Task: estimate the HSE06 result for Ge on Si's site next to Zn on Si's site in diamond cubic Si (space group Fd-3m) (charge -1, spin 1/2, about Cs symmetry) (remark: sensitive to the k-mesh).
Answer: net spin on all the Ge atoms 0.32 electrons, net spin on all the Si atoms 0.56 electrons and net spin on all the Zn atoms 0.12 electrons

Task: estimate the PBEsol on rescaled r2SCAN geometries result for a free-standing [100] NW (diameter 1.48 nm) of tetragonal CuAl2 (space group I4/mcm) (72 atoms per repeat, as Al48Cu24, 300 K, current along the wire) (remark: not checked against measurements; partly reconstructed from the ideal cut; the k-mesh may miscount a channel).
Answer: ballistic conductance 12.2 G₀, ballistic conductance per cross-sectional area 0.544 ×10¹⁵ S/m², ratio to the bulk's ballistic conductance per area 0.570 and ratio to the bulk's conductivity (at the same constant relaxation time) 0.337